Computed values

r²SCAN run on monoclinic Ca2Pt2Zn (C2/c) finished: plasma frequency ωp = 3.31 eV, r.m.s. Fermi speed = 5.15 ×10⁵ m/s, electrical resistivity times electron MFP = 24.7 ×10⁻¹⁶ Ω m², lowest free-carrier plasma energy = 2.67 eV, maximum plasma frequency = 4.05 eV, figure of merit ρλ along the optimal transport axis = 17.3 ×10⁻¹⁶ Ω m²
r²SCAN run on orthorhombic Ni4Y3Zn4 (Immm) finished: plasma frequency ωp = 3.50 eV, r.m.s. Fermi speed = 4.00 ×10⁵ m/s, electrical resistivity times electron MFP = 17.0 ×10⁻¹⁶ Ω m², lowest free-carrier plasma energy = 2.71 eV, maximum plasma frequency = 4.59 eV, figure of merit ρλ along the optimal transport axis = 10.5 ×10⁻¹⁶ Ω m²
r²SCAN run on orthorhombic CoIn2Y6 (Imm2) finished: plasma frequency ωp = 0.93 eV, r.m.s. Fermi speed = 1.46 ×10⁵ m/s, electrical resistivity times electron MFP = 92.4 ×10⁻¹⁶ Ω m², lowest free-carrier plasma energy = 0.80 eV, maximum plasma frequency = 1.03 eV, figure of merit ρλ along the optimal transport axis = 77.9 ×10⁻¹⁶ Ω m²
r²SCAN run on orthorhombic Co3Dy2Ga9 (Cmcm) finished: plasma frequency ωp = 2.90 eV, r.m.s. Fermi speed = 3.75 ×10⁵ m/s, electrical resistivity times electron MFP = 23.5 ×10⁻¹⁶ Ω m², lowest free-carrier plasma energy = 2.23 eV, maximum plasma frequency = 3.25 eV, figure of merit ρλ along the optimal transport axis = 19.1 ×10⁻¹⁶ Ω m²
r²SCAN run on LaPd2Sb (R-3m) finished: plasma frequency ωp = 4.44 eV, r.m.s. Fermi speed = 6.97 ×10⁵ m/s, electrical resistivity times electron MFP = 18.0 ×10⁻¹⁶ Ω m², lowest free-carrier plasma energy = 3.34 eV, maximum plasma frequency = 4.90 eV, figure of merit ρλ along the optimal transport axis = 15.0 ×10⁻¹⁶ Ω m²
r²SCAN run on monoclinic CCrNiSi2Y2 (Cm) finished: plasma frequency ωp = 2.26 eV, r.m.s. Fermi speed = 2.63 ×10⁵ m/s, electrical resistivity times electron MFP = 26.8 ×10⁻¹⁶ Ω m², lowest free-carrier plasma energy = 1.96 eV, maximum plasma frequency = 2.44 eV, figure of merit ρλ along the optimal transport axis = 22.4 ×10⁻¹⁶ Ω m²
r²SCAN run on hexagonal GeNZr2 (P6_3/mmc) finished: plasma frequency ωp = 5.67 eV, r.m.s. Fermi speed = 7.14 ×10⁵ m/s, electrical resistivity times electron MFP = 11.3 ×10⁻¹⁶ Ω m², lowest free-carrier plasma energy = 3.62 eV, maximum plasma frequency = 6.46 eV, figure of merit ρλ along the optimal transport axis = 8.74 ×10⁻¹⁶ Ω m²
r²SCAN run on monoclinic As2GaS3Sc6 (C2/m) finished: plasma frequency ωp = 3.26 eV, r.m.s. Fermi speed = 5.36 ×10⁵ m/s, electrical resistivity times electron MFP = 25.8 ×10⁻¹⁶ Ω m², lowest free-carrier plasma energy = 3.03 eV, maximum plasma frequency = 3.42 eV, figure of merit ρλ along the optimal transport axis = 22.9 ×10⁻¹⁶ Ω m²
r²SCAN run on orthorhombic NbPS (Immm) finished: plasma frequency ωp = 2.69 eV, r.m.s. Fermi speed = 3.20 ×10⁵ m/s, electrical resistivity times electron MFP = 23.3 ×10⁻¹⁶ Ω m², lowest free-carrier plasma energy = 1.70 eV, maximum plasma frequency = 3.13 eV, figure of merit ρλ along the optimal transport axis = 18.2 ×10⁻¹⁶ Ω m²
r²SCAN run on tetragonal Ag4BiF10 (I4/m) finished: plasma frequency ωp = 0.62 eV, r.m.s. Fermi speed = 0.99 ×10⁵ m/s, electrical resistivity times electron MFP = 132 ×10⁻¹⁶ Ω m², lowest free-carrier plasma energy = 0.56 eV, maximum plasma frequency = 0.73 eV, figure of merit ρλ along the optimal transport axis = 98.4 ×10⁻¹⁶ Ω m²
r²SCAN run on Ti3Zn2Al4 (C2/m) finished: plasma frequency ωp = 3.52 eV, r.m.s. Fermi speed = 4.38 ×10⁵ m/s, electrical resistivity times electron MFP = 18.3 ×10⁻¹⁶ Ω m², lowest free-carrier plasma energy = 2.01 eV, maximum plasma frequency = 5.34 eV, figure of merit ρλ along the optimal transport axis = 8.56 ×10⁻¹⁶ Ω m²
r²SCAN run on tetragonal Ge4MnRh3Sr2 (P-4m2) finished: plasma frequency ωp = 3.93 eV, r.m.s. Fermi speed = 4.06 ×10⁵ m/s, electrical resistivity times electron MFP = 14.0 ×10⁻¹⁶ Ω m², lowest free-carrier plasma energy = 2.18 eV, maximum plasma frequency = 4.56 eV, figure of merit ρλ along the optimal transport axis = 10.5 ×10⁻¹⁶ Ω m²
r²SCAN run on tetragonal CaGa3La2Pt4 (P-4m2) finished: plasma frequency ωp = 3.85 eV, r.m.s. Fermi speed = 4.28 ×10⁵ m/s, electrical resistivity times electron MFP = 15.0 ×10⁻¹⁶ Ω m², lowest free-carrier plasma energy = 2.87 eV, maximum plasma frequency = 4.26 eV, figure of merit ρλ along the optimal transport axis = 11.9 ×10⁻¹⁶ Ω m²
r²SCAN run on Ti6MnRu5 (Immm) finished: plasma frequency ωp = 4.27 eV, r.m.s. Fermi speed = 6.53 ×10⁵ m/s, electrical resistivity times electron MFP = 18.9 ×10⁻¹⁶ Ω m², lowest free-carrier plasma energy = 4.18 eV, maximum plasma frequency = 4.35 eV, figure of merit ρλ along the optimal transport axis = 18.2 ×10⁻¹⁶ Ω m²
r²SCAN run on SrInGa3 (Cmcm) finished: plasma frequency ωp = 4.32 eV, r.m.s. Fermi speed = 7.47 ×10⁵ m/s, electrical resistivity times electron MFP = 21.1 ×10⁻¹⁶ Ω m², lowest free-carrier plasma energy = 2.33 eV, maximum plasma frequency = 5.05 eV, figure of merit ρλ along the optimal transport axis = 15.7 ×10⁻¹⁶ Ω m²
r²SCAN run on tetragonal Al2GeSc (I4/mmm) finished: plasma frequency ωp = 5.64 eV, r.m.s. Fermi speed = 8.92 ×10⁵ m/s, electrical resistivity times electron MFP = 14.3 ×10⁻¹⁶ Ω m², lowest free-carrier plasma energy = 5.43 eV, maximum plasma frequency = 5.74 eV, figure of merit ρλ along the optimal transport axis = 14.3 ×10⁻¹⁶ Ω m²